Task: estimate the HSE result for an O vacancy with 2 La in place of 2 Hf beside it near the interface of monoclinic HfO2(001) on amorphous SiO2 (0.7 Å inside the m-HfO<sub>2</sub> layer, measured from interface 1) (remark: one site in one model; this method missed its lab check).
Answer: isotropic HFCC (139La) of the atom with the largest spin population, charge state -1 631.2 MHz